Within HSE06 on r2SCAN geometries, an In atom (bonded to 5 O; 3.26 Å from the defect) at interstitial H (charge -1; as a hydroxyl; nearest metals Zn at 2.4 Å, Zn at 2.5 Å, Zn at 2.6 Å, In at 3.3 Å and Ga at 3.4 Å) in amorphous InGaZnO4 of low density (5.53 g/cm³) (remark: such values missed their lab check, which had only other elements; a learned potential made the glass; it may ionize in a larger cell; metals trap two of the electrons, and in HSE06 such forms are almost never as stable as charge +1; includes a lasting rearrangement of the glass) is found to have a quadrupole coupling C_Q of ¹¹⁵In of -282 MHz.